Calculated properties

Formula & Symmetry & Case & Theory & Remark & Fermi contact term for ⁶⁹Ga [MHz] & Axial hyperfine coupling constant b of ⁶⁹Ga (with A∥ = a + 2b) [MHz] \\
\hline
beta-Ga2O3 & C2/m & N interstitial (N_i), charge +1, spin 1, about Cs symmetry, nucleus: Ga with 5 O at 1.91 to 2.09 Å and 1 N at 2.04 Å, 2.04 Å from the atom with the most spin, mean of 2 alike & PBEsol on HSE06 geometries & the isotropic part lacks core polarization & 104 & 9.97 \\
wurtzite GaN & P63mc & interstitial N, charge 0, spin 1/2, about Cs symmetry, nucleus: Ga with 4 N at 1.89 to 1.94 Å, 2.63 Å from the atom with the most spin, mean of 2 alike & PBEsol on HSE06 geometries & the isotropic part lacks core polarization & 206 & 23.0 \\
zinc-blende GaAs & F-43m & interstitial H, charge 0, spin 1/2, about C3v symmetry, nucleus: Ga with 1 H at 1.68 Å and 3 As at 2.43 Å, 3.39 Å from the atom with the most spin & HSE06 hybrid DFT & this charge is never the stable one; the isotropic part lacks core polarization & 1016 & 63.0 \\
InGaZnO4 & P2/m & N interstitial (N_i), Ga and Zn ordered in rows, charge +2, spin 1/2, about Cs symmetry, nucleus: Ga with 5 O at 1.83 to 2.09 Å, 2.47 Å from the atom with the most spin & DD-PBE0 on HSE06 geometries & the isotropic part lacks core polarization & -19.0 & -0.59 \\
wurtzite ZnO & - & Ga at the Zn position neighboring a Zn vacancy (GaZn–VZn), charge +1, spin 1, about Cs symmetry, nucleus: Ga with 4 O at 1.81 to 1.90 Å, part of the defect, 4.77 Å from the atom with the most spin & PBEsol on HSE06 geometries & the isotropic part lacks core polarization & -2.56 & 0.17 \\
4H-SiC & - & Ga at the Si position (GaSi), 4H polytype, charge 0, spin 1/2, on the hexagonal site of Si, about C1 symmetry, nucleus: Ga with 4 C at 1.98 to 2.06 Å, part of the defect, 2.06 Å from the atom with the most spin & r2SCAN on HSE06 geometries & the isotropic part lacks core polarization; in a test radical the isotropic part was over 25% off the all-electron value & -74.5 & 17.0 \\
zinc-blende GaP & - & P interstitial (P_i), charge 0, spin 1/2, about Cs symmetry, nucleus: Ga with 4 P at 2.24 to 2.40 Å, 2.24 Å from the atom with the most spin & PBEsol on HSE06 geometries & the isotropic part lacks core polarization & -39.2 & -2.38 \\